Simulation summary

We ran HSE06 on r2SCAN geometries on an O atom (bonded to 3 In and 1 Ga; 3.18 Å from the defect) at an O vacancy holding one H (charge +1; as H on metal; the missing O was bonded to 3 In; nearest metals In at 2.1 Å, In at 2.2 Å, In at 2.9 Å, In at 3.7 Å and In at 3.7 Å) in amorphous In-Ga-Zn-O (In:Ga:Zn = 4:1:1) (remark: such values missed their lab check; a learned potential made the glass) and found that its C_Q (e²qQ/h) of ¹⁷O is -3.24 MHz.